Simulation summary

cubic ordered Zn0.25Cd0.75Te [Pm-3m, no. 221]
functional: r²SCAN
remark: doubtful: the cell and its end members may not have kept one structure
formation energy referenced to the Fm-3m phases of CdTe and ZnTe: 24.23 meV per atom